DFT results

Formula, Space group, System, Functional, Remark, Electron effective mass [m_e]
Cd3MgS2Te2, Pmm2, "+1.6% biaxial strain in the (100) plane, other dimensions held", DFT (PBEsol), -, 0.10
Bi1 Cd2 O6 Sc1, R3, -, DFT (r2SCAN), -, 0.28
K4 Ni1 Pd1 Se4, C2/m, -, DFT (PBEsol), -, 0.55
GeCl4, I-42m, at 6 GPa, r2SCAN+D3(BJ), -, 0.89
ilmenite-type ZnSiO3, R-3, "+2% biaxial strain in the (10-10) plane, other dimensions held", DFT (PBEsol), -, 0.32
Hf1 O10 V2 W1, P4, -, mTASK, doubtful, 1.06
Mg4 O7 Zn3, R-3m, at 4 GPa, DFT (r2SCAN), -, 0.37
Na4 O5 Te1, I4, -0.5% biaxial strain in the (110) plane, hybrid DFT (HSE06), -, 0.48
Al1 O6 Sc1 Zn3, R3m, at 1.5 GPa, SCAN, -, 0.36
ordered In0.2Ga0.8N, Cm, at 1.5 GPa, DFT (r2SCAN), -, 0.14
Cu4 La4 O4 S1 Se3, P4mm, "+1.6% uniaxial strain along [110], other dimensions held", hybrid DFT (HSE06), doubtful: the result may have an error that comes from the set-up or the analysis, 0.38
C3 I6, P-1, -, rVV10, -, 0.94
In3GaSe3S, R3m, +3.6% shear strain between [11-20] and [0001], rev-vdW-DF2, doubtful: the gap is so narrow that the bands may be inverted, 0.06
rhombohedral perovskite LaGaO3, -, +5.4% shear strain between [0001] and [1-100], WC, -, 0.48
Mg2 O8 Si2 Sn1, C2/m, -, hybrid DFT (HSE06), -, 0.40
GeIBr2, C2/m, at 2 GPa, MGGAC, -, 0.85